Simulation summary

Al₃BP₄ (P4̄3m) was studied in PET-OMat-S (machine-learned potential), where its E_form equals -0.42 eV/atom.